DFT results

When K2 S3 Si1 (#12) is calculated with r²SCAN+rVV10, the isochoric specific heat at 298 K is 0.657 J/(g K).
We ran r²SCAN+U on ZnFe(CO3)2 (P-1) and found that its isochoric specific heat at 298 K is 0.644 J/(g K).